Simulation summary

crystal & space group & case & theory & intrinsic (undoped) thermoelectric power at 600 K [μV/K] \\
\hline
RuPo2 & Pa-3 & temperature: 600, bands: hse06 & Boltzmann transport at a constant relaxation time (r2SCAN's bands fitted to HSE06's, with spin-orbit coupling) & -127 \\
Bi2CdTe4 & R-3m, #166 & temperature: 600, bands: hse06 & Boltzmann transport at a constant relaxation time (r2SCAN's bands fitted to HSE06's, with spin-orbit coupling) & -138 \\